Simulation summary

tetragonal Y$_{10}$FeNiTe$_8$ (P4/m) was studied in MACE-MPA-0 (machine-learned potential), where its mean atomic volume equals 28.4 Å³/atom.

tetragonal SrCo$_2$GeP (I4mm) was studied in r2SCAN, where its formation enthalpy equals -0.61 eV atom⁻¹.

Ga$_{\mathrm{V}}$ in zircon-type lutetium orthovanadate (1 in 6) was studied in PBEsol, where its total spin magnetic moment of the cell equals 2 μB and its largest local spin magnetic moment μ$_{spin}$ equals 0.325 μB.

Within PBEsol, orthorhombic RuCo$_2$Ni$_2$Al$_5$ (Amm2) is found to have a formation enthalpy of -0.64 eV atom⁻¹.